First-principles data

Crystal  Space group  System  Functional  Volume [Å³/atom]
GaB5N4As2  P3m1  P = 4 GPa  rev-vdW-DF2  10.6
CuZnO2  Cm  P = 12 GPa  PET-OMAD-S (machine-learned potential)  10.6